Simulation summary

Within r2SCAN+rVV10, monoclinic P21/c HfO2 with 18.8% cation-site Cr doping and 4.69% of O sites vacant for charge compensation (σ = 0, single SQS configuration, Hf26Cr6O61) (remark: not checked against measurements) is found to have a polycrystalline bulk modulus in the Hill approximation of 188 GPa and a shear modulus (Voigt–Reuss–Hill average) of 90 GPa.

polar orthorhombic (Pca21) HfO2 with Cr on 12.5% of the cation sites and compensating vacancies on 3.12% of the O sites (stress-free, one quasi-random Hf28Cr4O62 cell) was studied in r2SCAN (remark: not checked against measurements), where its polycrystalline bulk modulus in the Hill approximation equals 210 GPa and its shear modulus (Voigt–Reuss–Hill average) equals 98 GPa.

Within r2SCAN+rVV10, ZrO2:Sn (37.5 cat%) in the monoclinic P21/c phase (σ = 0, single SQS configuration, Zr20Sn12O64) (remark: not checked against measurements; the monoclinic phase is strongly distorted) is found to have a polycrystalline bulk modulus in the Hill approximation of 178 GPa and a shear modulus (Voigt–Reuss–Hill average) of 74 GPa.

Within r2SCAN+rVV10, P21/c monoclinic ZrO2 with 6.25% Gd and 3.12% Ti cation-site substitution and 1.56% compensating O-site vacancies (σ = 0, single SQS configuration, Zr29Gd2TiO63) (remark: not checked against measurements) is found to have a polycrystalline bulk modulus in the Hill approximation of 170 GPa and a shear modulus (Voigt–Reuss–Hill average) of 87 GPa.

Within r2SCAN+rVV10, polar orthorhombic (Pca21) ZrO2 with Ca on 3.12% of the cation sites and Mo on 3.12% of the cation sites (stress-free, one quasi-random Zr30CaMoO64 cell) (remark: not checked against measurements) is found to have a polycrystalline bulk modulus in the Hill approximation of 192 GPa and a shear modulus (Voigt–Reuss–Hill average) of 103 GPa.

ZrO2 (polar orthorhombic, No. 29) doped with Sc and Nb on 3.12% and 3.12% of the cation sites respectively (σ = 0, single SQS configuration, Zr30ScNbO64) was studied in r2SCAN (remark: not checked against measurements), where its polycrystalline bulk modulus in the Hill approximation equals 201 GPa and its shear modulus (Voigt–Reuss–Hill average) equals 105 GPa.

Within r2SCAN+rVV10, Pca21-phase HfO2 with W on 12.5% and vacancies on 6.25% of the cation sites, the vacancies compensating the dopant charge (σ = 0, single SQS configuration, Hf26W4O64) (remark: not checked against measurements; uncertain, as one strain is very soft) is found to have a polycrystalline bulk modulus in the Hill approximation of 150 GPa and a shear modulus (Voigt–Reuss–Hill average) of 83 GPa.

Ti-doped polar orthorhombic ZrO2 (Pca2₁) with Ti on 9.38% of cation sites (σ = 0, single SQS configuration, Zr29Ti3O64) was studied in r2SCAN (remark: not checked against measurements), where its polycrystalline bulk modulus in the Hill approximation equals 171 GPa and its shear modulus (Voigt–Reuss–Hill average) equals 93 GPa.

Within HSE06, polar orthorhombic (Pca21) Hf0.5Zr0.5O2 with Ga on 6.25% of the cation sites, Sc on 6.25% of the cation sites and compensating vacancies on 3.12% of the O sites (stress-free, one quasi-random Hf14Zr14Ga2Sc2O62 cell) (remark: not checked against measurements; the polar phase is strongly distorted; a more distorted form of the stress-free polar phase is lower) is found to have a polycrystalline bulk modulus in the Hill approximation of 189 GPa and a shear modulus (Voigt–Reuss–Hill average) of 88 GPa.

Within r2SCAN+rVV10, monoclinic (P21/c) Hf0.5Zr0.5O2 with Ge on 6.25% of the cation sites and Ti on 6.25% of the cation sites (stress-free, one quasi-random Hf14Zr14Ge2Ti2O64 cell) (remark: not checked against measurements) is found to have a polycrystalline bulk modulus in the Hill approximation of 181 GPa and a shear modulus (Voigt–Reuss–Hill average) of 85 GPa.

Within LDA, polar orthorhombic (Pca21) HfO2 with N on 9.38% of the anion sites and compensating vacancies on 4.69% of the O sites (stress-free, Hf32O55N6 cell) (remark: not checked against measurements) is found to have a polycrystalline bulk modulus in the Hill approximation of 240 GPa and a shear modulus (Voigt–Reuss–Hill average) of 102 GPa.

Within LDA, polar orthorhombic (Pca21) HfO2 with Sm on 6.25% of the cation sites and compensating vacancies on 1.56% of the O sites (stress-free, one quasi-random Hf30Sm2O63 cell) (remark: not checked against measurements) is found to have a polycrystalline bulk modulus in the Hill approximation of 225 GPa and a shear modulus (Voigt–Reuss–Hill average) of 109 GPa.

Within r2SCAN+rVV10, polar Pca2₁ ZrO2 containing Ga on 6.25% of cation sites together with compensating O-site vacancies on 1.56% of O sites (σ = 0, single SQS configuration, Zr30Ga2O63) (remark: not checked against measurements) is found to have a polycrystalline bulk modulus in the Hill approximation of 198 GPa and a shear modulus (Voigt–Reuss–Hill average) of 90 GPa.

Within r2SCAN+rVV10, Al/Ta co-substituted Hf0.5Zr0.5O2 (monoclinic, P21/c) with cation fractions of 6.25% and 6.25%, respectively (σ = 0, single SQS configuration, Hf14Zr14Al2Ta2O64) (remark: not checked against measurements) is found to have a polycrystalline bulk modulus in the Hill approximation of 199 GPa and a shear modulus (Voigt–Reuss–Hill average) of 92 GPa.

Pca21-phase ZrO2 with tin on 6.25% of its cation sites and charge-uncompensated vacancies on 1.56% of its O sites (σ = 0, single SQS configuration, Zr30Sn2O63) was studied in HSE06 (remark: not checked against measurements), where its polycrystalline bulk modulus in the Hill approximation equals 184 GPa and its shear modulus (Voigt–Reuss–Hill average) equals 98 GPa.

polar o-ZrO2 co-doped with cation-site Al (6.25%) and anion-site F (3.12%) (σ = 0, single SQS configuration, Zr30Al2O62F2) was studied in HSE06 (remark: not checked against measurements), where its polycrystalline bulk modulus in the Hill approximation equals 189 GPa and its shear modulus (Voigt–Reuss–Hill average) equals 93 GPa.

P21/c monoclinic Hf0.5Zr0.5O2 with 6.25% Y and 3.12% Ce cation-site substitution and 1.56% compensating O-site vacancies (σ = 0, single SQS configuration, Zr15Hf14Y2CeO63) was studied in r2SCAN+rVV10 (remark: not checked against measurements), where its polycrystalline bulk modulus in the Hill approximation equals 176 GPa and its shear modulus (Voigt–Reuss–Hill average) equals 88 GPa.

Within LDA, ZrO2 (polar orthorhombic, No. 29) doped with La and Ta on 3.12% and 3.12% of the cation sites respectively (σ = 0, single SQS configuration, Zr30LaTaO64) (remark: not checked against measurements) is found to have a polycrystalline bulk modulus in the Hill approximation of 218 GPa and a shear modulus (Voigt–Reuss–Hill average) of 106 GPa.

t-Hf0.5Zr0.5O2:Ca (P42/nmc) with 3.12% Ca on the cation sublattice and 1.56% charge-compensating V_O on the O sublattice (σ = 0, single SQS configuration, Zr16Hf15CaO63) was studied in r2SCAN+rVV10 (remark: not checked against measurements), where its polycrystalline bulk modulus in the Hill approximation equals 186 GPa and its shear modulus (Voigt–Reuss–Hill average) equals 67 GPa.

HfO2 (polar orthorhombic, No. 29) doped with Ga and Ta on 12.5% and 12.5% of the cation sites respectively (σ = 0, single SQS configuration, Hf24Ga4Ta4O64) was studied in PBEsol (remark: not checked against measurements; uncertain, as one strain is very soft), where its polycrystalline bulk modulus in the Hill approximation equals 174 GPa and its shear modulus (Voigt–Reuss–Hill average) equals 93 GPa.

monoclinic (P21/c) Hf0.5Zr0.5O2 with N on 1.56% of the anion sites and F on 1.56% of the anion sites (σ = 0, single SQS configuration, Hf16Zr16O62NF) was studied in r2SCAN+rVV10 (remark: not checked against measurements), where its polycrystalline bulk modulus in the Hill approximation equals 188 GPa and its shear modulus (Voigt–Reuss–Hill average) equals 98 GPa.

Pca21-phase ZrO2 doped with 6.25% Y and 6.25% Gd (cation-site basis) and containing 3.12% compensating O vacancies (O-site basis) (σ = 0, single SQS configuration, Zr28Y2Gd2O62) was studied in r2SCAN+rVV10 (remark: not checked against measurements; a more distorted form of the stress-free polar phase is lower), where its polycrystalline bulk modulus in the Hill approximation equals 207 GPa and its shear modulus (Voigt–Reuss–Hill average) equals 89 GPa.

polar Pca2₁ ZrO2 containing Ni on 3.12% of cation sites together with compensating O-site vacancies on 1.56% of O sites (σ = 0, single SQS configuration, Zr31NiO63) was studied in r2SCAN+rVV10 (remark: not checked against measurements), where its polycrystalline bulk modulus in the Hill approximation equals 204 GPa and its shear modulus (Voigt–Reuss–Hill average) equals 102 GPa.

Within r2SCAN, polar orthorhombic (Pca21) Hf0.5Zr0.5O2 with Dy on 18.8% of the cation sites and compensating vacancies on 4.69% of the O sites (stress-free, one quasi-random Hf13Zr13Dy6O61 cell) (remark: not checked against measurements; the polar phase is strongly distorted; a more distorted form of the stress-free polar phase is lower; uncertain, as one strain is very soft) is found to have a polycrystalline bulk modulus in the Hill approximation of 193 GPa and a shear modulus (Voigt–Reuss–Hill average) of 80 GPa.